[DFT (PBEsol)] O₆PbSrTiZr (P4mm): theoretical band gap = 1.80 eV
[DFT (PBEsol)] MnP-type NiSi (Pnma), +2.4% biaxial strain in the (001) plane: electronic density of states near the Fermi level (within about 0.2 eV) = 0.261 states/eV per atom